r2SCAN with HSE06 band edges predicts that BiGaPt₂Zr₂ [I4̄2d, #122] has a p type limit above valence band of 0.29 eV and a n type limit below conduction band of 0.16 eV.

HSE06 hybrid DFT predicts that a disordered solid solution of MgMo₀.₁W₀.₉O₄ [P2/c, #13] has a calculated band gap of 4.5 eV.

DD-RSH-CAM predicts that Li on Zn's site in ZnGa2Se4 [P-42m] (remark: further charges may be stable) has a transition level above valence band (0/-1) of 0.63 eV and a transition level below conduction band (0/-1) of 1.97 eV.

r2SCAN meta-GGA gives the (001) surface plane of Ca₃Cu₂O₅ [Immm, #71] (O termination above Ca) a calculated gap at face of 0.95 eV.

r2SCAN+rVV10 with HSE06 band edges gives the Cl_O defect in AuClO₃Se [P1̄, #2] (chemical potentials from equilibrium with the compound's decomposition products, position 2i, (x, y, z) = (0.34, 0.65, 0.05)) (remark: further charges may be stable) a formation energy with Fermi level at valence band top (charge +1) of -0.53 eV and a formation energy with Fermi level at valence band top (charge -1) of 4.80 eV.

r2SCAN meta-GGA gives the (105) surface plane of CoPt₄ [I4/mmm, #139] (CoPt₄ termination above CoPt₄) a surface energy of 1.7 J/m2.

r2SCAN meta-GGA predicts that the (010) surface plane of B₃O₆Y [Ibam, #72] (B termination above O) has a surface energy of 0.6 J/m2.

r2SCAN meta-GGA gives a disordered solid solution of Cr₀.₁₂₅Zn₀.₈₇₅O [P6₃mc, #186] a mixing energy of 32.4 meV/atom, an interaction parameter of 0.593 eV per shared site, a density of 5.62 g/cm³ and a volume above Vegard's law of 0.6 %.